First-principles data

| formula | space group | case | method | remark | average inverse relaxation time for phonon-defect scattering at 2 THz [ns⁻¹] | average inverse relaxation time for phonon-defect scattering at 3 THz [ns⁻¹] | average inverse relaxation time for phonon-defect scattering at 4 THz [ns⁻¹] | average inverse relaxation time for phonon-defect scattering at 6 THz [ns⁻¹] | average inverse relaxation time for phonon-defect scattering at 8 THz [ns⁻¹] | average inverse relaxation time for phonon-defect scattering at 12 THz [ns⁻¹] |
|---|---|---|---|---|---|---|---|---|---|---|
| 3C-SiC | F-43m | F interstitial, 1E20 defects/cc, defect charge -1, free-carrier scattering off | r²SCAN + T-matrix and Boltzmann transport | this method missed its lab check on dopants that give free carriers; the defect's scattering is probably a little low | 0.14 | 0.74 | 2.5 | 15 | 68 | 100 |